DFT results

When an F atom (bonded to Si of the surface) of reacted SiF4 (split into F3Si (on Co) and F (on Si)) on bare CoSi2(111), ending in a Si-Co-Si trilayer (coverage 0.91 per nm²) is calculated with PBEsol ΔSCF on r2SCAN+rVV10 geometries (remark: not checked against measurements; other products may be lower), the core-level F 1s binding-energy shift (relative to F bonded to Si in gaseous SiF4, after adding the adsorbate-free surface's work function) is -4.85 eV. We ran r2SCAN+rVV10 on rescaled r2SCAN geometries on N bound to the Pd vacancy in Pd2Si (palladium silicide) in P-62m, #189 (minimum-energy V_Pd site, N neighbors: 2 Si) (remark: not checked against measurements) and found that its binding energy of interstitial N to the vacancy (positive if they attract, without zero-point energy) is 0.60 eV and its binding energy of interstitial N to the vacancy (positive if they attract, with zero-point energy from r2SCAN) is 0.59 eV. We ran r2SCAN+rVV10 on butanal adsorbed on bare (110) face of molybdenum (simulation cell cross-section 1.12 nm²) and found that its shortest distance from the molecule's O to the surface's Mo is 2.08 Å, its shortest distance from the molecule's C to the surface's Mo is 2.26 Å, its elongation of the molecule's most stretched C-O bond on adsorption is 18 % and its net Bader charge of the adsorbed molecule is -1.02 e. When the H_i–Y_Hf center in ordered Hf0.5Zr0.5O2 in Pc, #7 (polar orthorhombic phase, Hf and Zr in alternate (001) planes, charge 0, C1 symmetry, atom: the defect's H, with 1 O, 1 Zr and 1 Hf as neighbours) is calculated with r2SCAN, the on-site force constant (stiffest axis, with all other atoms held) is 45.0 eV/Å², the on-site force constant (middle axis, with all other atoms held) is 3.20 eV/Å², the on-site force constant (softest axis, with all other atoms held) is 1.90 eV/Å² and the harmonic zero-point energy with H less that with D is 91 meV.